We ran rev-vdW-DF2 on LaZnGa (C2/m) and found that its density of states within about 0.2 eV of the Fermi level is 0.545 states/eV per atom.